DFT results

Sc2WIr5B2 in P4/mbm | r²SCAN | unscreened Drude plasma energy 4.81 eV | minimum unscreened plasma energy over polarizations 2.16 eV | position of the lowest plasmon resonance 21.86 eV | solar absorptance of an opaque sample 43 % | visible transmittance T_vis at a film thickness of 10 nm 16 % | width of the hyperbolic frequency range 0.67 eV